{"compound": "La2MoWN6", "space_group": "R3, No. 146", "method": "DD-r2SCANH", "calculated band gap [eV]": 1.85}